First-principles data

AgCuNiSn in Ama2, (010) face, d_slab = 13.4 Å / vdW-DF-cx / DOS within ~0.2 eV of EF: 0.503 states/eV per atom